At the LAK on r2SCAN geometries level, an O atom (bonded to 1 In and 2 Ga at 1.82 to 2.18 Å) in a-In-Ga-O (cation ratio In:Ga = 1:5) (no defects, quench #6) (remark: such values missed their lab check; a learned potential made the glass) shows a ¹⁷O quadrupole coupling constant (C_Q) of 5.05 MHz.